Computed values

- Mo2SSeTe2 (Cm): rVV10 minimum first-shell distance around Te 2.740 Å, longest Te–neighbour distance in the first coordination sphere 2.773 Å
- W2Mo2Se7Te (Pm, No. 6): rev-vdW-DF2 minimum first-shell distance around Te 2.712 Å, longest Te–neighbour distance in the first coordination sphere 2.718 Å